* amorphous InGaZnO4, H atom (neighbours Zn at 1.74 Å (which has 4 O), In at 2.12 Å (4 O); nearest O at 2.25 and 2.40 Å; H at 2.13 Å) with the most spin in its sphere at an O vacancy holding two H (charge +1; as two H on metals; the missing O was bonded to 2 In, 1 Ga and 1 Zn; nearest metals In at 2.1 Å, Zn at 2.2 Å, Ga at 2.3 Å, In at 2.7 Å and Zn at 3.1 Å): HSE06 on r2SCAN geometries (remark: a learned potential made the glass; the structure isn't a minimum in HSE06; this form is never the stable one in HSE06) isotropic part of the ¹H hyperfine tensor 949 MHz, ¹H HFCC (smallest-magnitude principal component) 945 MHz, ¹H hyperfine coupling tensor principal component (intermediate in magnitude) 947 MHz, largest-magnitude principal value of the ¹H hyperfine tensor 953 MHz